Calculated properties

compound & symmetry & case & method & remark & result & experiment \\
\hline
Ti$_{2}$Co$_{3}$Ag & R$\bar{3}$m & - & optB88-vdW & - & density of states N(E) averaged over approximately E$_{F}$ ± 0.2 eV 1.622 states/eV per atom; spin polarisation near the Fermi level -39.22 %; maximum local spin moment 1.029 Bohr magnetons & - \\
anti-CdI2-type Ti$_{2}$O & - & - & LAK & - & density of states N(E) averaged over approximately E$_{F}$ ± 0.2 eV 0.321 states/eV per atom; mean carrier speed at the Fermi energy 4.162 10⁵ m/s & - \\
BaC$_{2}$ & P6/mmm & - & r2SCAN+D3(BJ) & doubtful & density of states N(E) averaged over approximately E$_{F}$ ± 0.2 eV 0.279 states/eV per atom & - \\
PdNiAl$_{4}$ & P4/mmm & - & GGA-PBE & - & density of states N(E) averaged over approximately E$_{F}$ ± 0.2 eV 0.458 states/eV per atom & - \\
TaWMoN3 & P3m1 & +2% biaxial strain in the (0001) plane, other dimensions held & GGA-PBE & - & density of states N(E) averaged over approximately E$_{F}$ ± 0.2 eV 0.513 states/eV per atom; elastic strain energy 18.93 meV per atom; ⟨σ$_{∥}$⟩ (tension positive) 14.05 GPa & - \\
Co3Ni2Pd & P-3m1 & - & rev-vdW-DF2 & - & density of states N(E) averaged over approximately E$_{F}$ ± 0.2 eV 1.188 states/eV per atom; spin polarisation near the Fermi level -70.27 %; maximum local spin moment 1.693 Bohr magnetons & - \\
MoIr & P$\bar{6}$m2 & - & GGA-PBE & - & density of states N(E) averaged over approximately E$_{F}$ ± 0.2 eV 0.784 states/eV per atom; mean carrier speed at the Fermi energy 5.781 10⁵ m/s & - \\
RhPb$_{2}$ & I4/mcm & - & GGA-PBEsol & - & density of states N(E) averaged over approximately E$_{F}$ ± 0.2 eV 0.550 states/eV per atom & - \\
Co$_{3}$Ti$_{2}$Si$_{4}$ & P$\bar{3}$m1 & - & DFT-LDA & - & density of states N(E) averaged over approximately E$_{F}$ ± 0.2 eV 0.704 states/eV per atom & - \\
Pd$_{4}$Al$_{3}$Sn & R3 & lattice parameters set to Pd$_{4}$Al$_{3}$Ge values & SCAN & - & density of states N(E) averaged over approximately E$_{F}$ ± 0.2 eV 0.190 states/eV per atom & - \\
Al & - & pressurized to 3 GPa & PBE+D3 & - & density of states N(E) averaged over approximately E$_{F}$ ± 0.2 eV 0.359 states/eV per atom; mean carrier speed at the Fermi energy 14.99 10⁵ m/s & - \\
CoFe & Cmmm & - & GGA-PBEsol & - & density of states N(E) averaged over approximately E$_{F}$ ± 0.2 eV 0.884 states/eV per atom; spin polarisation near the Fermi level -62.43 %; maximum local spin moment 2.571 Bohr magnetons & CoFe (Pm-3m): ordered moment = 2.9 μB (for Fe) \\
Sr2FeCuO6 & Fm-3m & - & PBE+U & - & density of states N(E) averaged over approximately E$_{F}$ ± 0.2 eV 0.478 states/eV per atom; spin polarisation near the Fermi level -32.17 %; maximum local spin moment 3.190 Bohr magnetons & - \\
CaPd2Ge2 & I4/mmm & - & DFT-LDA & - & density of states N(E) averaged over approximately E$_{F}$ ± 0.2 eV 0.512 states/eV per atom & - \\
Si3C & R3m & -3% uniaxial strain along [0001], other dimensions held & GFN1-xTB (tight binding) & doubtful: it relaxed to a cell whose proportions differ from the given one's by over 8% & density of states N(E) averaged over approximately E$_{F}$ ± 0.2 eV 0.089 states/eV per atom; elastic strain energy 12.74 meV per atom; uniaxial tensile stress (negative in compression) -8.657 GPa & - \\
ZrNb$_{2}$N$_{3}$ & P$\bar{3}$m1 & pressurized to 8 GPa & r2SCAN meta-GGA & - & density of states N(E) averaged over approximately E$_{F}$ ± 0.2 eV 0.384 states/eV per atom & - \\
Zr2CO & R-3m & - & GGA-PBE & - & density of states N(E) averaged over approximately E$_{F}$ ± 0.2 eV 0.302 states/eV per atom; mean carrier speed at the Fermi energy 6.571 10⁵ m/s & - \\
Nb & - & - & MS2 & - & density of states N(E) averaged over approximately E$_{F}$ ± 0.2 eV 1.496 states/eV per atom; mean carrier speed at the Fermi energy 5.679 10⁵ m/s & - \\
LiMnC2O6 & R32 & - & SCAN & - & density of states N(E) averaged over approximately E$_{F}$ ± 0.2 eV 0.446 states/eV per atom; spin polarisation near the Fermi level 100 %; maximum local spin moment 4.001 Bohr magnetons & - \\
NbSnSe$_{2}$Te$_{2}$ & P2/m & under biaxial strain of -4.5% in the (001) plane & PBE+D3(BJ) & - & density of states N(E) averaged over approximately E$_{F}$ ± 0.2 eV 0.418 states/eV per atom; elastic strain energy 30.65 meV per atom; ⟨σ$_{∥}$⟩ (tension positive) -4.342 GPa & - \\
Ti$_{3}$TaSi$_{4}$ & Pmmm & - & GGA-PBEsol & - & density of states N(E) averaged over approximately E$_{F}$ ± 0.2 eV 0.570 states/eV per atom & - \\
HfTiN$_{2}$ & P$\bar{6}$m2 & under biaxial strain of -2% in the (11$\bar{2}$0) plane & GGA-PBEsol & - & density of states N(E) averaged over approximately E$_{F}$ ± 0.2 eV 0.239 states/eV per atom; elastic strain energy 17.39 meV per atom; ⟨σ$_{∥}$⟩ (tension positive) -13.66 GPa & - \\
InGa$_{2}$AlSe$_{6}$ & R3 & +2.4% (0001) biaxial strain, out-of-plane dimension fixed & GGA-PBEsol & doubtful & density of states N(E) averaged over approximately E$_{F}$ ± 0.2 eV 0.019 states/eV per atom & - \\
Sr2TaSnO6 & P4/mmm & - & PW91 & - & density of states N(E) averaged over approximately E$_{F}$ ± 0.2 eV 0.379 states/eV per atom & - \\
rutile TaO$_{2}$ & P4$_{2}$/mnm & under biaxial strain of +1% in the (001) plane & DFT-LDA & - & density of states N(E) averaged over approximately E$_{F}$ ± 0.2 eV 0.373 states/eV per atom & - \\
TaMo$_{2}$CrN$_{4}$ & P3m1 & - & GGA-PBE & doubtful & density of states N(E) averaged over approximately E$_{F}$ ± 0.2 eV 0.397 states/eV per atom & - \\
VRh2Sn & I4/mmm & -0.5% biaxial strain in the (001) plane & SCAN & - & density of states N(E) averaged over approximately E$_{F}$ ± 0.2 eV 0.700 states/eV per atom; mean carrier speed at the Fermi energy 3.053 10⁵ m/s; spin polarisation near the Fermi level 58.05 %; maximum local spin moment 1.566 Bohr magnetons; elastic strain energy 0.835 meV per atom; ⟨σ$_{∥}$⟩ (tension positive) -1.461 GPa & - \\
AgGa4 & P-6m2 & on the lattice of AgAl4 & DFT-LDA & - & density of states N(E) averaged over approximately E$_{F}$ ± 0.2 eV 0.324 states/eV per atom & - \\
MoGaAs & I4mm & under biaxial strain of -1.6% in the (110) plane & GGA-PBE & - & density of states N(E) averaged over approximately E$_{F}$ ± 0.2 eV 0.198 states/eV per atom; mean carrier speed at the Fermi energy 3.526 10⁵ m/s & - \\
Ag2Te & Cmce & - & WC & - & density of states N(E) averaged over approximately E$_{F}$ ± 0.2 eV 0.114 states/eV per atom & - \\
RuNbO$_{4}$ & Cmmm & - & GGA-PBE & - & density of states N(E) averaged over approximately E$_{F}$ ± 0.2 eV 0.688 states/eV per atom & - \\
NbW$_{6}$ & C2/m & under biaxial strain of +2% in the (001) plane & GGA-PBE & - & density of states N(E) averaged over approximately E$_{F}$ ± 0.2 eV 0.381 states/eV per atom; elastic strain energy 18.61 meV per atom; ⟨σ$_{∥}$⟩ (tension positive) 9.144 GPa & - \\